Calculated properties

The (010) face of ordered NbNiGe0.5Si0.5 (space group Pmc2_1) (film thickness 14.2 Å) was studied in OFR2 (remark: doubtful: it includes the strain energy of another functional's geometry), where its surface energy equals 2.46 J/m2. Within MVS, iron carbide (space group Pnma) is found to have a net moment of 1.67 μB/atom. When it is measured, the saturation moment per atom is 1.2 μB (cementite, 291 K, average per Fe atom at 18 C). Within PET-MAD-S 1.6 (machine-learned potential), a Pb atom occupying a Mo lattice site (PbMo) in ordered W0.8Mo0.2 (space group I4/m) (1-in-5 replacement) is found to have a substitution energy of 3.50 eV. Within hybrid DFT (HSE06), Ti5NbNi6Ag3 (space group Cm) (close pair) (remark: doubtful: it includes the strain energy of another functional's geometry) is found to have an interaction energy of the pair (negative for attraction) of 0.039 eV. Within PET-OMAD-S+D3(BJ) (machine-learned potential), the (001) face of ScBi3S6 (space group P2_1/m) (film thickness 11.0 Å) is found to have a surface energy of 0.66 J/m2. The (10-11) face of A-type lanthana (film thickness 5.9 Å) was studied in r2SCAN+D3(BJ)-ATM+SOC, where its electron affinity equals 0.89 eV. Measurements on La2O3 (P-3m1) find an electron affinity of 1.9 eV. A thin film exposing the (100) face of Ba3AuAg3 (with a thickness of about 11 Å, orientation given in the ordered crystal's own axes) was studied in hybrid DFT (HSE06) (remark: doubtful: this k-mesh is coarse for a metal), where its work function equals 2.49 eV. Within DFT (PBEsol), an In atom occupying a Si lattice site (InSi) in Na4MgSi2Se6 (space group C2) (1-in-4 replacement) is found to have a net spin moment of the cell of 0.999 μB and a largest spin moment on one atom of 0.105 μB.